| Crystal | Space group | Functional | Volumetric mass density [g/cc] | Signed distance to the hull of all other phases (positive above) [meV per atom] | Cohesive energy per atom [eV atom⁻¹] | DOS(EF) [per eV per atom] |
|---|---|---|---|---|---|---|
| Fe6Ga | C2/m | r²SCAN | 8.04 | 1 | 4.48 | 0.51 |